First-principles data

Compound, Space group, Case, Functional, Remark, Result
Br4 Cl2 In1 Li2 Rb1, "P-1, #2", -, r2SCAN+D3(BJ)-ATM, doubtful, mh* (harmonic average over directions) 1.837 mₑ
Ti2AgAl3 intermetallic, "Cmmm, #65", -, HSE06, -, K0 117 GPa
O8 P2 Sn1 Sr1, "C2/m, #12", -, PBEsol, -, G_VRH 43.61 GPa; VRH-averaged elastic modulus E 108.0 GPa; ν (Hill average) 0.239; polycrystalline P-wave velocity 5.553 km/s; transverse acoustic velocity vT in polycrystalline form 3.254 km/s
Ag2Au2SnSb (silver gold tin antimonide), "P4mm, #99", -, HISS+SOC, -, calculated VBM–CBM gap 0.00 eV
Ru3RhSn8 intermetallic, "P422, #89", "+2% biaxial strain in the (100) plane, other dimensions held", rev-vdW-DF2, -, density of electronic states g(E) within roughly 0.4 eV on either side of the Fermi level 0.586 states/eV per atom
Ca1 Cu2 N1 Si2, "I4/mmm, #139", -, PBEsol, -, formation enthalpy -0.52 eV per atom
V9Ti2Re intermetallic, "Cmmm, #65", +1% biaxial strain in the (010) plane, HSE06, -, volume per atom 13.9 A^3/atom
Hf4CB3, Pm-3m, -, r2SCAN, -, electron-phonon coupling constant λ 0.383; electron mean free path λ (300 K) 10.53 nm
Zn2Hf2SO5, P1, -, MACE-MPA-0 (machine-learned potential), -, volume per atom 13.1 A^3/atom
Ni3AgAu2In6 intermetallic, "R-3, #148", -, PBEsol+DMFT, -, largest long-lived d-shell local moment in the paramagnetic state 0.047 Bohr magnetons; instantaneous d-shell moment (maximum over sites) 0.957 Bohr magnetons; quasiparticle mass renormalisation 1.119
Ag2BiGaSe4 (silver bismuth gallium selenide), "I-4, #82", -, HSE06, -, volume per atom 28.6 A^3/atom
Ge1 Li2 Pb1 S3 Se1, "Cm, #8", -, MS0, -, formation enthalpy -0.86 eV per atom